Computed values

[PET-OMat-S (machine-learned potential)] Ti₃NbCo₈ (P4̄m2, No. 115), ε = +2% along [110], all other strain components zero: energy difference ΔE with respect to the unstrained lattice = 4.293 meV atom⁻¹, uniaxial normal stress (compression negative) = 5.415 GPa
[GFN1-xTB (tight binding)] WMoS₃Se (Cm, No. 8) (remark: doubtful): m_h* (harmonic average over directions) = 1.500 m0
[GGA-PBE] K₃PS₂Se₂ (Fmm2, No. 42): enthalpy of formation = -0.93 eV atom⁻¹
[vdW-DF] LiMgH₂ (P4/mmm, No. 123): density of states within about 0.2 eV of the Fermi energy = 0.227 states/eV per atom, Fermi velocity averaged over the Fermi surface = 6.141 10⁵ m/s
[HSE06@PBE] Li2TaNbO6 (R3): calculated minimum direct energy gap = 5.506 eV
[GGA-PBEsol] Ge7C (Amm2): enthalpy of formation = 0.40 eV atom⁻¹
[PBE+U] Fe₄GeO₈ (P1̄, No. 2): largest atomic spin magnetic moment = 4.290 μ_B
[GGA-PBEsol] Sr₂FeTaO₆ (P4/mmm, No. 123): magnetic moment = 0.35 μB per atom
[GGA-PBEsol] Ga₂AlAs₃ (Imm2, No. 44), [010] axis strained uniaxially by +0.8%: mean atomic volume = 23.1 Å3/atom
[r²SCAN] rock-salt thallium bromide: low-frequency dielectric constant = 17.4 [measured: TlBr (Pm-3m): static permittivity = 30.3 (298 K, 10^3 to 10^7 Hz)]
[MACE-MPA-0+D3(BJ) (machine-learned potential)] Y4As2Te3 (P-6m2): elastic tensor component C11 = -48.83 GPa, elastic tensor component C12 = 172.6 GPa, elastic tensor component C13 = 22.83 GPa, elastic tensor component C33 = 85.60 GPa, elastic tensor component C44 = 6.96 GPa
[GGA-PBE] Zn3Cd3STe5 (Pmmm): mean atomic volume = 25.3 Å3/atom